Calculated properties

DFT (PBE) run on GeSi13 (#160), under uniaxial strain of -1% in the [1-100] direction finished: cell parameter a = 3.854 Å, c-axis lattice parameter = 66.60 Å, ρ_calc = 2.530 g/cm3, average nearest-neighbour interatomic distance = 2.363 Å, smallest first-neighbour distance of germanium = 2.382 Å, d_max from Ge to its first coordination shell = 2.422 Å
PET-OMAD-S (machine-learned potential) run on Na2LiF3 (#164), under biaxial strain of -1% in the (0001) plane finished: volume per atom = 11 Å³/atom
PET-OMat-S (machine-learned potential) run on Si (Ia-3) finished: B_0 = 82 GPa [experimental value: bulk modulus = 117 GPa (Si-III (bc8), pressure derivative fixed at 5, compression)]
DFT (r2SCAN) run on SnGe (P63mc) finished: arithmetic mean of the Voigt and Reuss shear moduli = 35.35 GPa, Hill-averaged Young's modulus = 87.40 GPa, elastic stiffness coefficient c11 = 106.6 GPa, elastic stiffness coefficient c12 = 32.80 GPa, elastic stiffness coefficient c13 = 23.59 GPa, elastic stiffness coefficient c33 = 124.1 GPa
rev-vdW-DF2 run on WReS4 (P-6m2), at 1.5 GPa finished: volume per atom = 17 Å³/atom
PET-OMat-S (machine-learned potential) run on Mo3ReS8 (#25) (remark: doubtful: it includes the strain energy of another functional's geometry) finished: formation enthalpy = -0.7 eV atom⁻¹
PBE+D4 run on CuPO2H2 (C2/m) finished: formation enthalpy = -0.7 eV atom⁻¹
MS2 run on γ-MoC (P-6m2), at 12 GPa finished: volume per atom = 10 Å³/atom